Simulation summary

Calculations on Pb4S2SeTe in P2/m with optB88-vdW (remark: doubtful) yield an effective mass of electrons of 0.15 mₑ.

Calculations on In3Ga2AlN6 in Cm (+0.5% uniaxial strain along [001]) with PBE yield an effective mass of electrons of 0.08 mₑ.

Calculations on SrI2 in Fm-3m with GLLB-SC yield an effective mass of electrons of 0.52 mₑ.

With PBEsol, we obtain for CaHfMoO<sub>6</sub> in P312 an effective mass of electrons of 1.66 mₑ.

With PBE, we obtain for Pb<sub>2</sub>TiSnO<sub>6</sub> in Pmm2 an effective mass of electrons of 0.60 mₑ.

Calculations on YScGa2N4 in R-3m with PBEsol yield an effective mass of electrons of 0.30 mₑ.

With PBEsol, we obtain for In<sub>4</sub>Al<sub>3</sub>P<sub>3</sub>As<sub>4</sub> in R3m (ε<sub>biax</sub> = -0.5% in the (0001) plane) an effective mass of electrons of 0.06 mₑ.

Calculations on Ga<sub>5</sub>AlP<sub>5</sub>As in Cm (+1% biaxial strain in (001), no Poisson relaxation) with vdW-DF2 (remark: doubtful) yield an effective mass of electrons of 0.25 mₑ.